Calculated properties

PBEsol ΔSCF on r2SCAN+rVV10 geometries predicts that an N atom (bonded to 3 C, and to Co of the surface) of intact adsorbed NEt3 on bare Co(0001) (coverage 1.19 per nm²) (remark: its lab check passed, but had no case like this; the hole is probably overscreened in this small cell) has a N 1s core-level binding energy relative to E$_{F}$ (calibrated against one experimental peak) of 399.73 eV.
r2SCAN-D4 on a saddle from the learned potential OrbMol-v2 gives the gas-phase reaction Ti(N(CH3)2)4 + cyclo[NHSiH2NHSiH2] → Ti(NHSiH2NHSiH2N(CH3)2)(N(CH3)2)3 (second reactant: a molecular model of a silazane ring of two Si; surface modeled: silicon nitride) (remark: not checked against measurements; DFT didn't confirm this saddle; a structure keeps a stray imaginary mode) a saddle-point electronic energy on the singlet PES relative to the reactant asymptote of -23.6 kJ/mol.